First-principles data

Q: What does GGA-PBEsol give for ZrTaTi2Si4 [Cmmm]?
A: The a-axis lattice constant is 7.347 Å, the length of lattice vector b is 8.933 Å, the lattice parameter c is 3.754 Å, the volumetric mass density is 6.473 g/cm^3 and the average distance from each atom to its closest neighbor is 2.618 Å.

Q: What does HSE06@PBE give for ordered LiCd0.5Zn0.5F3 [R3] (-1.5% biaxial strain in the (11-20) plane, other dimensions held)?
A: The calculated lowest direct bandgap is 6.352 eV.